AlBN2 in Pmn2_1, 12 GPa
functional: r2SCAN meta-GGA
lattice parameter along the a axis: 2.785 angstrom
lattice parameter b: 4.977 angstrom
unit-cell parameter c: 4.433 angstrom
calculated density: 3.556 g cm⁻³
average nearest-neighbor distance ⟨dNN⟩: 1.618 angstrom
shortest bond length from N to its first coordination sphere: 1.533 angstrom

Sc4HfTiCo6 in I4/mmm
functional: SevenNet-0 (machine-learned potential)
remark: without LO-TO splitting
highest optical phonon frequency at Γ: 211 cm-1

Ti2TaS5Se in P3m1, 1.5 GPa
functional: HISS
DOS near EF (about ±0.2 eV): 0.237 states/eV per atom

CoRh2Au in I-4m2
functional: DFT (PBEsol)
DOS near EF (about ±0.2 eV): 1.741 states/eV per atom
average band velocity magnitude at EF: 2.244 10⁵ m/s
spin polarisation near the Fermi level: -12.12 %
Hill-averaged shear modulus GH: 95.93 GPa
E_Hill: 251.8 GPa
elastic stiffness coefficient c11: 306.4 GPa

ScVO3 in R3c
functional: DFT (PBEsol)
excess enthalpy over a mechanical mixture of R-3c V2O3 and R-3c Sc2O3: 49.79 meV per atom
ν (Hill average): 0.338
aggregate compressional wave velocity VP: 8.253 km s⁻¹
transverse acoustic velocity vT in polycrystalline form: 4.086 km s⁻¹
Debye temperature from elastic wave velocities: 623.2 K

3R-MoS2
functional: HSE06+D3
calculated minimum direct band gap: 2.290 eV

GaAl2Sb3 in C222
functional: r2SCAN meta-GGA
remark: without LO-TO splitting
highest optical phonon frequency at Γ: 335 cm-1

Na2PdS2 in Immm
functional: r2SCAN+D3(BJ)
average volume per atom: 19.1 A^3/atom

BaAuCuGe2 in I-4m2
functional: SCAN+rVV10
DOS near EF (about ±0.2 eV): 0.359 states/eV per atom

BSi2Bi in I-42d
functional: DFT (PBEsol)
bulk modulus K: 89 GPa

LaYPdCu in Amm2
functional: HSE06 hybrid DFT
calculated Eg: 0.00 eV

TiRuRh2 in P4/mmm
functional: OFR2
ΔHf: -0.48 eV atom⁻¹